Within DFT-r2SCAN, monoclinic Au12In5Ga2 [C2/m] is found to have a first-neighbor distance r(Au–Ga) of 2.64 Å and a first-neighbor distance r(Au–In) of 2.75 Å.
Within r2SCAN+rVV10, monoclinic Fr3BAsP [Cc] is found to have a first-neighbor distance r(B–P) of 1.76 Å, a first-neighbor distance r(B–As) of 1.88 Å and a first-neighbor distance r(Fr–B) of 3.46 Å.
monoclinic Fr6H5I [C2/m] was studied in r2SCAN+rVV10, where its first-neighbor distance r(Fr–H) equals 3.02 Å and its first-neighbor distance r(Fr–I) equals 3.72 Å.
Within DFT-r2SCAN, orthorhombic V2Mn3Si [Cmmm] is found to have a first-neighbor distance r(V–Mn) of 2.54 Å and a first-neighbor distance r(Mn–Si) of 2.58 Å.
hexagonal BaMg3Zn2 [P6/mmm] was studied in DFT-r2SCAN, where its first-neighbor distance r(Mg–Zn) equals 2.86 Å and its first-neighbor distance r(Ba–Zn) equals 3.44 Å.
tetragonal TiPd4Zn2In [P4/mmm] was studied in DFT-r2SCAN, where its first-neighbor distance r(Pd–Zn) equals 2.69 Å, its first-neighbor distance r(Ti–Pd) equals 2.69 Å and its first-neighbor distance r(Pd–In) equals 2.72 Å.
orthorhombic PdCuAl3 [Cmc2_1] was studied in DFT-r2SCAN, where its first-neighbor distance r(Cu–Al) equals 2.49 Å and its first-neighbor distance r(Pd–Al) equals 2.58 Å.
Within DFT-r2SCAN, Nb12IrAl3 [Pmmm] is found to have a shortest Nb–Nb bond length of 2.47 Å, a first-neighbor distance r(Nb–Al) of 2.86 Å and a first-neighbor distance r(Nb–Ir) of 2.86 Å.
Within DFT-r2SCAN, SmCrGe3 [P63/mmc] is found to have a first-neighbor distance r(Cr–Ge) of 2.53 Å, a shortest Ge–Ge bond length of 2.53 Å and a first-neighbor distance r(Sm–Ge) of 3.07 Å.
orthorhombic Pd3AuB [Amm2] was studied in DFT-r2SCAN, where its first-neighbor distance r(Pd–B) equals 2.01 Å and its first-neighbor distance r(Au–B) equals 2.21 Å.
orthorhombic Li4Sr2CaSb4 [Immm] was studied in DFT-r2SCAN, where its shortest Li–Li bond length equals 2.83 Å, its first-neighbor distance r(Li–Sb) equals 2.85 Å, its first-neighbor distance r(Ca–Sb) equals 3.27 Å and its first-neighbor distance r(Li–Sr) equals 3.36 Å.
Within r2SCAN+U, monoclinic LiTlNpBr5 [C2/c] is found to have a first-neighbor distance r(Li–Br) of 2.52 Å, a first-neighbor distance r(Np–Br) of 2.90 Å and a first-neighbor distance r(Tl–Br) of 3.31 Å.
orthorhombic Sc6CoNi2 [Immm] was studied in DFT-r2SCAN, where its shortest Ni–Ni bond length equals 2.21 Å, its first-neighbor distance r(Sc–Ni) equals 2.54 Å and its first-neighbor distance r(Sc–Co) equals 2.69 Å.
orthorhombic HfMnSi [Pnma] was studied in DFT-r2SCAN, where its first-neighbor distance r(Mn–Si) equals 2.44 Å and its first-neighbor distance r(Hf–Si) equals 2.72 Å.
Within DFT-r2SCAN, orthorhombic Sr2Au3Ga [Pmm2] is found to have a first-neighbor distance r(Au–Ga) of 2.56 Å, a shortest Au–Au bond length of 2.79 Å and a first-neighbor distance r(Sr–Au) of 3.25 Å.
rhombohedral CaV2O4 [R3m] was studied in r2SCAN+U, where its first-neighbor distance r(V–O) equals 1.94 Å and its first-neighbor distance r(Ca–O) equals 2.17 Å.
orthorhombic Y2Fe2RhIr2B4 [Fmmm] was studied in DFT-r2SCAN, where its first-neighbor distance r(Ir–B) equals 2.11 Å, its first-neighbor distance r(Fe–B) equals 2.14 Å, its first-neighbor distance r(Rh–B) equals 2.14 Å and its first-neighbor distance r(Y–B) equals 3.04 Å.
tetragonal ScZr2AgN [P4/mmm] was studied in DFT-r2SCAN, where its first-neighbor distance r(Sc–N) equals 2.20 Å, its first-neighbor distance r(Zr–N) equals 2.23 Å and its first-neighbor distance r(Zr–Ag) equals 3.14 Å.
monoclinic sodium tetrafluoroberyllate [P2_1/c] was studied in DFT-r2SCAN, where its first-neighbor distance r(Be–F) equals 1.53 Å and its first-neighbor distance r(Na–F) equals 2.25 Å.
Y8Pt3Se4S [R-3m] was studied in DFT-r2SCAN, where its first-neighbor distance r(Y–Pt) equals 2.81 Å, its first-neighbor distance r(Y–S) equals 2.86 Å and its first-neighbor distance r(Y–Se) equals 2.93 Å.
Within DFT-r2SCAN, Pr9Ga4 [I4/m] is found to have a first-neighbor distance r(Pr–Ga) of 3.04 Å.
Within r2SCAN+U, tetragonal CaCoCmO4 [I4mm] is found to have a first-neighbor distance r(Co–O) of 1.87 Å, a minimum Cm–O interatomic distance of 2.28 Å and a first-neighbor distance r(Ca–O) of 2.30 Å.
CrIrPt [I4mm] was studied in DFT-r2SCAN, where its first-neighbor distance r(Cr–Ir) equals 2.61 Å and its first-neighbor distance r(Cr–Pt) equals 2.69 Å.
Within r2SCAN+rVV10, Rb3K2InCl6 [C2/m] is found to have a first-neighbor distance r(K–Cl) of 3.13 Å, a first-neighbor distance r(In–Cl) of 3.18 Å and a first-neighbor distance r(Rb–Cl) of 3.23 Å.
monoclinic Ba4GdPt3O12 [C2/m] was studied in DFT-r2SCAN, where its first-neighbor distance r(Pt–O) equals 1.97 Å, its first-neighbor distance r(Gd–O) equals 2.23 Å and its first-neighbor distance r(Ba–O) equals 2.75 Å.
tetragonal Rb2WBr2Cl4 [I4/mmm] was studied in r2SCAN+U+rVV10, where its first-neighbor distance r(W–Cl) equals 2.38 Å, its first-neighbor distance r(W–Br) equals 2.59 Å and its first-neighbor distance r(Rb–Br) equals 3.52 Å.
Within DFT-r2SCAN, orthorhombic V6Mo5Ge [Immm] is found to have a first-neighbor distance r(V–Mo) of 2.60 Å and a first-neighbor distance r(V–Ge) of 2.67 Å.
Within DFT-r2SCAN, rhombohedral CaAu2Zn2Ga2 [R-3m] is found to have a first-neighbor distance r(Au–Ga) of 2.53 Å, a first-neighbor distance r(Au–Zn) of 2.64 Å and a first-neighbor distance r(Ca–Ga) of 3.17 Å.
Ag2CuF5 [Pbam] was studied in DFT-r2SCAN, where its first-neighbor distance r(Cu–F) equals 1.89 Å and its first-neighbor distance r(Ag–F) equals 2.28 Å.
Within r2SCAN+rVV10, triclinic C13H9IN2O6 [P-1] is found to have a first-neighbor distance r(H–O) of 1.00 Å, a first-neighbor distance r(C–H) of 1.08 Å, a first-neighbor distance r(H–N) of 1.08 Å, a first-neighbor distance r(C–O) of 1.22 Å, a first-neighbor distance r(O–N) of 1.22 Å and a shortest C–C bond length of 1.38 Å.
Within r2SCAN+rVV10, PtIn10S10 [Pbam] is found to have a first-neighbor distance r(In–S) of 2.41 Å and a first-neighbor distance r(Pt–In) of 2.59 Å.
Tb2OSeF2 [P63/m] was studied in DFT-r2SCAN, where its first-neighbor distance r(Tb–O) equals 2.26 Å, its first-neighbor distance r(Tb–F) equals 2.35 Å and its first-neighbor distance r(Tb–Se) equals 3.03 Å.